Computed values

- CuAu-ordered AlGaAs2, La substitutional on Al (La_Al), atomically ordered alloy: HSE06 (remark: this charge state isn't settled) nearest-neighbour La–As distance, charge state +2 2.80 Å, Δr(La) from the lattice site, q = +2 0.93 Å, nearest-neighbour La–As distance, charge state 0 2.78 Å, Δr(La) from the lattice site, q = 0 0.95 Å